Calculated properties

Q: What does HSE06 give for a-In-Nb-O with an In:Nb atomic ratio of 5:1 (remark: a learned potential made the glass; not checked against measurements)?
A: The fraction of the highest occupied orbital localized on In is 5 %, the fraction of the highest occupied orbital localized on Nb is 1 % and the fraction of the highest occupied orbital localized on O is 94 %.